DFT-r2SCAN run on LaAg4Si2 [Cmmm, #65] finished: bulk modulus = 97 GPa
DFT-r2SCAN run on Sc4AuCSb [Cmcm, #63] finished: states at the Fermi level per eV per atom of its element (Sc 3d) = 0.61, states at the Fermi level per eV per atom of its element (Au 5d) = 0.062, states at the Fermi level per eV per atom of its element (C 2p) = 0.044, states at the Fermi level per eV per atom of its element (Sb 5s) = 0.002, states at the Fermi level per eV per atom of its element (Sb 5p) = 0.057
r2SCAN+rVV10 run on LiCuIn2Te4 [I-4, #82] finished: energy above hull = 6 meV/atom, cohesive energy = 3.17 eV/atom, density = 5.42 g/cm³, formation energy with spin-orbit coupling = -0.527 eV/atom
r2SCAN+rVV10 run on C20H36BrCuN4 [I-4m2] finished: mean Bader charge (N) = -1.52 e, mean Bader charge (H) = 0.03 e, mean Bader charge (Cu) = 0.74 e, mean Bader charge (C) = 0.25 e, mean Bader charge (Br) = -0.77 e